First-principles data

crystal & system & functional & remark & result \\
\hline
a-HfO$_2$ (6.7 OH/nm²) & reaction SiMe(NMe2)3 → SiMe(NMe2)2* + NMe2* (SiMe(NMe2)3 = tris(dimethylamino)(methyl)silane), 1.19 nm² supercell, gas pressure 10 Pa & transition-state theory on rev-vdW-DF2//r2SCAN+rVV10 & this method missed its lab check on sticking probabilities; one patch of a glass that a learned potential made; other bonds change too; the product can fall back, so it assumes a further step that takes 1 s; with estimated vibrations & log10 of the net rate per site in s⁻¹ at 150 °C, for this reaction in the absence of competing ones -12.2; log10 of the net rate per site in s⁻¹ at 250 °C, for this reaction in the absence of competing ones -12.0; log10 of the net rate per site in s⁻¹ at 350 °C, for this reaction in the absence of competing ones -12.9; log10 of the net rate per site in s⁻¹ at 450 °C, for this reaction in the absence of competing ones -13.5 \\
Mn_Ti at the 180° (100) domain wall in tetragonal PbTiO$_3$ & under SrTiO$_3$ epitaxial constraint on a and b, charge state 0, defect at (0.5, 0.5, 0.5) in paraelectric-cell coordinates, wall area per defect 65 Å², wall advancing as a flat plane & PBEsol on r2SCAN+rVV10 geometries & not checked against measurements & E$_a$ for the wall step through the defect, easier direction 0.358 eV; harder-direction activation barrier for a domain-wall step across the defect 0.358 eV; largest overall uphill energy for the domain wall to get past the defect, easier of the two directions 0.422 eV; highest overall energy barrier for domain-wall motion past the defect in the harder direction 0.422 eV; activation energy for motion of an equal area of pristine domain wall 0.317 eV \\